Calculated properties

We ran DFT-r2SCAN on a phosphorus dopant on an oxygen site (site 2 of 3) in monoclinic Li₂CsH₃O₃ (space group No. 11) (x_P = 4.17%) (remark: doubtful: it relaxed to a cell whose proportions differ from the given one's by over 8%) and found that its net spin magnetic moment per cell is 1 μ_B and its maximum spin magnetic moment on a single atom is 0.114 μ_B.